FeCoPt intermetallic in P3m1 was studied in EAM (force field) (remark: without LO-TO splitting), where its highest Γ-point phonon frequency equals 274 cm^-1.
GeHfO₆Ta in Imm2 was studied in SevenNet-0 (machine-learned potential) (remark: without LO-TO splitting), where its highest Γ-point phonon frequency equals 661 cm^-1.